Q: What does r2SCAN meta-GGA give for CaMgGe in Pnma?
A: The density is 3.28 g/cm^3 and the cohesive energy of the solid is 3.22 eV atom⁻¹.